An H atom (neighbours Ga at 1.61 Å (which has 3 O), In at 2.07 Å (5 O); nearest O at 2.57 and 2.65 Å) at an O vacancy holding one H (charge 0; as H on metal; the missing O was bonded to 1 In and 2 Ga; nearest metals Ga at 1.8 Å, In at 2.1 Å, Ga at 2.8 Å, In at 3.5 Å and Ga at 3.7 Å) in amorphous In-Ga-O with In:Ga = 1:1 was studied in LAK on r²SCAN geometries (remark: a learned potential made the glass; it may ionize in a larger cell; this form is never the stable one in HSE06), where its s-like net spin within the atom's PAW radius equals 0.006 electrons.

A silicon monovacancy paired with phosphorus at the silicon position in low quartz (SiO2) (net spin moment: 1 μB for charge 0, 0 μB for charge -1, metastable defect configuration for charge -1) was studied in DD-r²SCAN (remark: such values missed their lab check), where its reorganization energy in charge state 0, from the optimized geometry of charge state -1 equals 2.23 eV and its reorganization energy in charge state -1, from the optimized geometry of charge state 0 equals 2.36 eV.

Within DFT-HSE06, tungsten at the hafnium position paired with aluminum at the zirconium position in ordered Hf0.5Zr0.5O2 in Pc, monoclinic (polar orthorhombic phase, Hf and Zr in alternate (001) planes, charge -2, spin 3/2, about C1 symmetry, nucleus: O with 1 Hf at 2.03 Å and 2 Zr at 2.03 to 2.14 Å, 2.89 Å from the atom with the most spin) is found to have a ¹⁷O A-tensor eigenvalue of smallest magnitude of -6.25 MHz, an oxygen-17 hyperfine interaction tensor eigenvalue with the middle absolute value of -6.28 MHz, a ¹⁷O principal hyperfine coupling constant (largest in magnitude) of -8.73 MHz and a core-polarization contribution to the ¹⁷O isotropic hyperfine coupling constant of 0.34 MHz.

Within r²SCAN+rVV10, 2H-MoSe2 (P63/mmc) with a substitutional Tc_Mo density of 6.7×10²⁰ cm⁻³ (4.17% of the Mo sublattice) (bulk layered crystal, periodic array of neutral dopants, at the undoped r2SCAN+rVV10 lattice, lowest competing form, site symmetry -6m2) (remark: not checked against measurements) is found to have a relative energy versus the ground-state form with site point symmetry mm2 of 0.06 eV, an interatomic distance from Tc averaged over its first nearest neighbors (1NN) of 2.506 angstrom, an off-site displacement of the technetium atom of 0.00 angstrom and a supercell magnetic moment per dopant atom of 0.81 μ_B.

Within HSE06 on r²SCAN+rVV10 geometries, monoclinic (P21/c) ZrO2 with uncompensated vacancies on 1.56% of the O sites (clamped to the polar phase's (001) plane at -2% biaxial strain, in its own lowest orientation, Zr32O63 cell) (remark: not checked against measurements) is found to have a ΔE relative to the polar Pca2_1 film of -43.3 meV per formula unit.

a shorted capacitor of polar (Pca21) Hf0.5Zr0.5O2 (111) between Pt(111) electrodes (6 cation planes thick, ordered alloy, fcc Pt strained to fit the film, abrupt single-domain model, polarization counted from cubic fluorite, polarized from bottom to top, with one O vacancy just under cation plane 3 from the bottom (by its place in the cubic fluorite), on a site that is threefold in the bulk, one per 45 Å², neutral cell) was studied in LDA on r²SCAN+rVV10 geometries (remark: not checked against measurements; an electrode reconstructed; includes a local reversal of the film's polarization; the defect may be spread over several sites; includes a change in the film far from the defect; includes a slide or shear of the stack; includes the electrode's rearranging), where its vacancy creation energy referred to O2 at 0 K, with no correction equals 4.12 eV.

The reaction Cl(g) → Cl(surface) on Rh(111) slab, initially bare, with Cl surface coverage of 16.1 atoms per square nanometre (simulation cell with a 0.75 nm² cross-section parallel to the surface) was studied in RPBE//r²SCAN+rVV10 (remark: r2SCAN+rVV10 missed its lab check; a rebuilt layer, which a real surface needn't reach; r2SCAN+rVV10's magnetism here may be an artefact), where its mean differential reaction energy over the range from zero to this coverage equals -2.04 eV.

Within r²SCAN+rVV10//rev-vdW-DF2, AlH2I adsorbate on NiAl(100), Al-terminated (remark: the same calculation in rev-vdW-DF2 missed its lab check on binding energies) is found to have a ΔG of adsorption at 200 °C and a pressure of 10 Pa, harmonic adsorbate model of -1.82 eV, a ΔG of adsorption at 300 °C and a pressure of 10 Pa, harmonic adsorbate model of -1.55 eV and a ΔG of adsorption at 400 °C and a pressure of 10 Pa, harmonic adsorbate model of -1.29 eV.